Calculations on a neutral Pd vacancy in BaPdGeSi2 (I4mm) (45-atom cell) with PBEsol yield a density of states within about 0.4 eV of the Fermi level of 0.361 states/eV per atom.

Calculations on a neutral Mg vacancy in Sr3Mg2In9 (C2/m) (28-atom cell, from the pure elements) with HSE06 (remark: doubtful: it includes the strain energy of another functional's geometry) yield a formation energy of 0.45 eV.

Calculations on neutral V_Mo (site 1 of 3) in rhombohedral ordered W0.125Mo0.875 (#166) (supercell of 32 atoms) with r²SCAN (remark: doubtful) yield a density of states within about 0.4 eV of the Fermi level of 0.561 states/eV per atom.

With r²SCAN+D3(BJ), we obtain for triclinic Hg1 S3 Zn2 (#1) a bulk modulus of 70 GPa.

Calculations on the tetragonal Al2 Se4 Te1(101) surface (#87) (9.7 Å thick layer) with MGGAC yield an ionization potential of 6.36 eV.

With rMS-RPBEl, we obtain for the (110) surface of VW2GeSi5 (I4mm) (6.8 Å film) a density of states within about 0.2 eV of the Fermi level of 0.691 states/eV per atom.

Calculations on the tetragonal C4 Ta2 Ti1 W1(100) surface (#119) (11.0 Å thick layer) with r²SCAN yield a density of states within about 0.2 eV of the Fermi level of 0.339 states/eV per atom.

Calculations on neutral V_Pd (site 3 of 7) in orthorhombic Ag3 Pd13 (#38) (supercell of 32 atoms) with PBEsol yield a density of states within about 0.4 eV of the Fermi level of 1.391 states/eV per atom.

With PBEsol, we obtain for the tetragonal Al3 Cu1 Rh2(101) surface (#123) (11.2 Å thick layer) a work function of 4.19 eV.

Calculations on the 2H-AgAlO2(10-10) surface (12.5 Å thick layer) with SG4 yield an ionization potential of 5.07 eV.

Calculations on a neutral P-on-As antisite (site 1 of 2) in Y8As4PSe3 (R-3m) (32-atom cell, from the pure elements) with optPBE-vdW (remark: doubtful: it includes the strain energy of another functional's geometry) yield a formation energy of -0.21 eV.

With LAK, we obtain for the tetragonal Be1 Sb2 Si1(110) surface (#122) (6.1 Å thick layer) (remark: doubtful: it includes the strain energy of another functional's geometry) a surface energy of 0.88 J/m2.